Simulation summary

Q: What does r²SCAN+rVV10 give for C$_{20}$H$_{12}$FeN$_8$Pt [P$\bar{1}$]?
A: The cohesive energy with spin-orbit coupling is 5.42 eV/atom.

Task: estimate the r²SCAN result for KTaO3 [Pm-3m].
Answer: cohesive energy with spin-orbit coupling 6.30 eV/atom

Task: estimate the r²SCAN result for HfNa$_6$O$_5$ [I4mm].
Answer: cohesive energy with spin-orbit coupling 4.31 eV/atom

Task: estimate the r²SCAN result for Ta$_2$CaRb$_2$O$_7$ [I4/mmm].
Answer: cohesive energy with spin-orbit coupling 6.15 eV/atom